DFT results

| Crystal | Space group | Functional | Result |
|---|---|---|---|
| rhombohedral PtSeS | R3m | r2SCAN+rVV10 | ρ_calc 8.01 g/cm3; energy above the convex hull of competing phases 22 meV atom⁻¹; cohesive energy per atom 4.39 eV/atom |
| Rb4OF2 | I4/mmm | r2SCAN | ρ_calc 4.10 g/cm3; energy above the convex hull of competing phases 62 meV atom⁻¹ |
| LiLaAu2 | Fm-3m | PBE | ρ_calc 9.71 g/cm3; energy above the convex hull of competing phases 28 meV atom⁻¹; cohesive energy per atom 3.66 eV/atom; electronic DOS g(E_F) 0.62 per eV per atom |
| tetragonal MgBeTe2 | I-42d | r2SCAN+rVV10 | ρ_calc 4.37 g/cm3; energy above the convex hull of competing phases 38 meV atom⁻¹; cohesive energy per atom 3.38 eV/atom |